Computed values

With a mean-field microkinetic model on optB88-vdW//rev-vdW-DF2 (worse than guessing on published processes), we obtain for thermal ALD of Rh on the Rh(100) surface from alternating pulses of [RhCl(CO)2]2 and O2 (doses: 10 Pa for 2 s then 100 Pa for 10 s, with 5 s purges) (remark: this model missed its lab check; the model has no sink for the precursor's carbon, so any that stays limits growth; saturation is unsure, as dense layers rebuild the surface; no growth of Rh, with solid RhO2 favoured; that may be false, as this functional puts deposition too far uphill) a net Rh deposition per ALD cycle at 100 °C of 0.00 atoms/nm².